Calculated properties

monoclinic LuO(OH) (space group P21/m, #11) by r2SCAN meta-GGA => ion-clamped dielectric constant (r²SCAN) 3.58
cubic Ca2HgGa (space group Fm-3m, #225) by linear response in PBEsol, with spin-orbit coupling => electron-phonon coupling constant λ including spin-orbit coupling 0.50
rhombohedral K2BrCl5 (space group R-3m, #166) by DD-r²SCANH with spin-orbit coupling => calculated band gap 4.71 eV
LuTiO3I (space group C2/m) by r²SCAN+rVV10 => lowest Γ-point optical vibrational wavenumber 52 1/cm, frequency of the highest optical mode at the Γ point (LO–TO splitting included) 828 1/cm, minimum eigenvalue of the static dielectric tensor 6.91
hexagonal Zr5Ge3C (space group P63/mcm, #193) by PBEsol, quasi-harmonic to first order => PBEsol coefficient of linear thermal expansion (CLTE) at 300 K, averaged over the three axes 7.6 10⁻⁶/K, DFT-PBEsol average linear TEC in the range 300–1000 K 8.1 10⁻⁶/K, average Grüneisen parameter at 300 K (PBEsol) 1.49, α_V B_T (300 K, PBEsol) 3.27 MPa/K
cubic CaFe4Sb12 (space group Im-3, #204) by r2SCAN meta-GGA => magnetic moment 0.00 μ_B/atom
rhombohedral CaIn2O4 (space group R-3m, #166) by r2SCAN meta-GGA => volume 14.8 Å³ per atom
Y2ZrO5 (space group P-1) by DFT-LDA => optical dielectric constant 4.53, lowest Γ-point optical vibrational wavenumber 100 1/cm, frequency of the highest optical mode at the Γ point (LO–TO splitting included) 721 1/cm, average frequency of the IR-active modes 264 1/cm